| Formula | Symmetry | Case | Method | Remark | Result |
|---|---|---|---|---|---|
| GaSn2Bi | I-42d | - | OFR2 | doubtful: it includes the strain energy of another functional's geometry | formation energy per atom 0.0 eV/atom |
| Sr$_5$AgO$_6$ | C2/m | - | DFT-r2SCAN | - | shortest interatomic contact 2.428 Å |
| La$_2$SbSe | R-3m | (11-20) surface plane, slab thickness = 6.6 Å | DFT-HSE06 | - | density of states within about 0.2 eV of the Fermi energy 0.331 states/eV per atom |
| C15 NbCr$_2$ | Fd-3m | Pt$_{Nb}$ center, substitution level 1/8 | DFT-r2SCAN | - | density of states within about 0.4 eV of the Fermi energy 0.965 states/eV per atom |